Calculated properties

Task: estimate the r2SCAN result for rhombohedral Sn2Pb3S4Se (R3m, rhombohedral).
Answer: calculated smallest direct gap 0.294 eV

When bulk GeO2 (rutile, P42/mnm) is measured, the optical gap is 5.35 eV (direct-allowed transition).
Q: What does HSE06 give for rutile germanium dioxide(100) surface (8.9 Å film)?
A: The calculated smallest direct gap is 3.701 eV.